{"compound": "α-cristobalite SiO2(101) with 4.9 single silanols per nm²", "system": "reaction O-H* + CoCp2 → O-Co(C5H5)* + CpH (first ligand exchange), 1.63 nm² cell", "method": "HSE06-D3(BJ)//r2SCAN+rVV10", "remark": "not checked against measurements", "adsorption energy before reaction (negative if bound) [eV]": -0.77, "reaction energy (from the separated reactants to the adsorbed products, before desorption) [eV]": -0.27}
{"compound": "the reaction cyclo[CH(SiH2)CHCHCHCH]* → (Cp)* + SiH2* on Si-terminated C54-TiSi2(111)", "method": "RPBE//rev-vdW-DF2", "remark": "not checked against measurements; the surface itself rearranges", "reaction energy (each species adsorbed separately) [eV]": -0.20}
{"compound": "gas-phase reaction Ir(hfac)(cod) → Ir(hfac) + cod", "system": "cod: 1,5-cyclooctadiene, hfac: hexafluoroacetylacetonato", "method": "PBE0-D3(BJ)", "shortest Ir-C distance to the leaving ligand in the reactant [Å]": 2.086, "longest Ir-C distance to the leaving ligand in the reactant [Å]": 2.098, "total Wiberg-Mayer bond order to the leaving ligand": 2.35, "Bader charge on the leaving ligand in the reactant [e]": -0.06, "electronic dissociation energy to unrelaxed fragments [kJ/mol]": 680}
{"compound": "three-step thermal ALD of Mo on the Mo(110) surface with sequential MoO₂Cl₂, HI and H₂ exposures", "system": "doses: 10 Pa for 2 s then 100 Pa for 10 s then 100 Pa for 10 s, with 5 s purges", "method": "a mean-field microkinetic model on r2SCAN+rVV10//rev-vdW-DF2 (worse than guessing on published processes)", "remark": "this model missed its lab check; saturation is unsure, as dense layers rebuild the surface; no growth of Mo, with solid MoO2 favoured; that may be false, as this functional puts deposition too far uphill", "net Mo growth per cycle (300 °C) [atoms/nm²]": 0.00, "net Mo growth per cycle (400 °C) [atoms/nm²]": 0.00}